DFT results

An In atom (bonded to 5 O at 2.06 to 2.19 Å) in low-density amorphous structure of InGaZnO₄ at 4.75 grams per cubic centimetre (pristine, quenched model 4) was studied in r²SCAN (remark: such values missed their lab check, which had only other elements; a learned potential made the glass), where its indium-115 quadrupolar coupling C_Q equals 279 MHz and its quadrupolar asymmetry equals 0.68. An In atom (bonded to 4 O; to 5 O without the defect; 3.34 Å from the defect) at an O vacancy (charge +2; the missing O was bonded to 3 In; nearest metals In at 2.1 Å, In at 2.5 Å, In at 3.3 Å, In at 3.4 Å and In at 3.5 Å) in amorphous In₂O₃ (a-In₂O₃) was studied in r²SCAN (remark: such values missed their lab check, which had only other elements; a learned potential made the glass; includes a lasting rearrangement of the glass), where its indium-115 quadrupolar coupling C_Q equals 201 MHz and its quadrupolar asymmetry equals 0.51. An In atom (bonded to 6 O at 2.09 to 2.26 Å) in non-crystalline In–Ga–Zn oxide with [In]:[Ga]:[Zn] = 1:1:2 (pristine, quenched model 2) was studied in HSE06 on r²SCAN geometries (remark: such values missed their lab check, which had only other elements; a learned potential made the glass; the sign means little, as η is near 1), where its indium-115 quadrupolar coupling C_Q equals -226 MHz. Within r²SCAN, an In atom (bonded to 6 O at 2.07 to 2.63 Å) in non-crystalline In–Ga–Zn oxide with [In]:[Ga]:[Zn] = 10:1:1 (pristine, quenched model 3) (remark: such values missed their lab check, which had only other elements; a learned potential made the glass; the sign means little, as η is near 1) is found to have an indium-115 quadrupolar coupling C_Q of -258 MHz and a quadrupolar asymmetry of 0.97. Within HSE06 on r²SCAN geometries, an In atom (bonded to 6 O; 3.82 Å from the defect) at an O vacancy (charge +2; the missing O was bonded to 3 In and 2 Zn; nearest metals Zn at 2.2 Å, In at 2.4 Å, In at 2.4 Å, Zn at 2.4 Å and In at 2.6 Å) in indium zinc oxide (amorphous, 1 In per 2 Zn) (remark: such values missed their lab check, which had only other elements; a learned potential made the glass) is found to have an indium-115 quadrupolar coupling C_Q of 59 MHz. Within r²SCAN, an In atom (bonded to 6 O; 3.61 Å from the defect) at interstitial H (charge -1; as a hydroxyl; nearest metals In at 2.5 Å, Zn at 2.7 Å, In at 2.7 Å, In at 2.8 Å and Zn at 3.1 Å) in non-crystalline In–Ga–Zn oxide with [In]:[Ga]:[Zn] = 3:1:1 (remark: such values missed their lab check, which had only other elements; a learned potential made the glass; it may ionize in a larger cell; metals trap two of the electrons, and in HSE06 such forms are almost never as stable as charge +1) is found to have an indium-115 quadrupolar coupling C_Q of -136 MHz and a quadrupolar asymmetry of 0.86. Within r²SCAN, an In atom (bonded to 6 O; 3.76 Å from the defect) at an O vacancy holding one H (charge +1; as H on metal; the missing O was bonded to 3 In and 1 Zn; nearest metals Zn at 1.9 Å, In at 2.1 Å, In at 2.2 Å, In at 2.4 Å and In at 3.6 Å) in non-crystalline In–Ga–Zn oxide with [In]:[Ga]:[Zn] = 4:1:1 (remark: such values missed their lab check, which had only other elements; a learned potential made the glass) is found to have an indium-115 quadrupolar coupling C_Q of -293 MHz and a quadrupolar asymmetry of 0.61.